## fluorite-type CoSi2 [Fm-3m], +1.5% uniaxial strain along [001]
WC results
near-Fermi-level density of states (DOS, window half-width ≈ 0.2 eV): 0.339 states/eV per atom
mean carrier speed at the Fermi energy: 7.513 10⁵ m/s

## NbHfCN [P4/mmm]
AM05 results
near-Fermi-level density of states (DOS, window half-width ≈ 0.2 eV): 0.348 states/eV per atom
mean carrier speed at the Fermi energy: 8.054 10⁵ m/s

## hcp Sr [P63/mmc]
DFT-LDA results
near-Fermi-level density of states (DOS, window half-width ≈ 0.2 eV): 1.360 states/eV per atom
mean carrier speed at the Fermi energy: 2.393 10⁵ m/s

## Au2HfZn [Fm-3m]
r²SCAN results
near-Fermi-level density of states (DOS, window half-width ≈ 0.2 eV): 0.386 states/eV per atom

## CGe2Si [P-4m2], +3% biaxial strain in the (001) plane
GGA-PBE results
near-Fermi-level density of states (DOS, window half-width ≈ 0.2 eV): 0.062 states/eV per atom
E_strain: 17.11 meV/atom
average in-plane normal stress (+ tensile, − compressive): 5.232 GPa

## 3C-Ag, at 9 GPa
WC results
near-Fermi-level density of states (DOS, window half-width ≈ 0.2 eV): 0.253 states/eV per atom
mean carrier speed at the Fermi energy: 14.42 10⁵ m/s

## SiZr2 [I4/mcm]
GGA-PBEsol results
near-Fermi-level density of states (DOS, window half-width ≈ 0.2 eV): 0.505 states/eV per atom
intraband plasma frequency ω_p (isotropic average): 3.520 eV
basal-plane Drude plasma energy ħω_p: 2.868 eV
ħω_p,c: 4.553 eV
orientation-averaged ρλ product: 18.90 10⁻¹⁶ Ω m²
basal-plane ρλ: 25.72 10⁻¹⁶ Ω m²

## Al2CuRh [P4/mmm]
DFT-LDA results
near-Fermi-level density of states (DOS, window half-width ≈ 0.2 eV): 0.278 states/eV per atom
mean carrier speed at the Fermi energy: 7.643 10⁵ m/s